crystal; system; theory; remark; energy of the final state relative to the neutral dangling bond alone and H2O in the gas [eV]
As_2O≡Ga• centre near the interface of Al2O3 on Ga-terminated GaAs(001); 0.8 Å into the GaAs from interface 1, the upper cation-terminated (001) face of GaAs against Al2O3, total charge 0, reaction: Ga• + H2O → Ga-OH + H; r2SCAN+rVV10; "one path at one site in one model; the released atom ends up bonded, not free; an end point may not be fully relaxed; the products have a lower arrangement; not checked against measurements"; -0.32
Si dangling bond back-bonded to three Si atoms near the HfO2/Si(001) interface; 0.7 Å into the Si from interface 2, the lower (001) face of Si against HfO2, total charge 0, reaction: Si• + H2O → Si-OH + H; r2SCAN+rVV10; "one path at one site in one model; the released atom ends up bonded, not free; an end point may not be fully relaxed; the path dips below its end; not checked against measurements"; -1.39